{"compound": "4H-stannic sulfide", "system": "ultrathin sheet, 3 layers", "method": "LDA", "remark": "doubtful", "electron affinity (EA) [eV]": 5.56, "experimental value": "SnS2 (P-3m1): electron affinity = 4.16 eV (single crystal, 300 K, slight surface contamination, possible band bending, XPS and IPES)"}